{"formula": "CH3NHCH* → CH3NHC* + H* on Cu(111)", "xc": "RPBE//rev-vdW-DF2", "E_a from the adsorbed reactant [eV]": 0.90}
{"formula": "Mo(CH2CHCH2)* → Mo* + CH2CHCH2* on the Mo(321) surface", "xc": "rev-vdW-DF2", "remark": "this method missed its lab check; the barrier may be too low, as DFT didn't follow the whole path", "E_a from the adsorbed reactant [eV]": 0.62}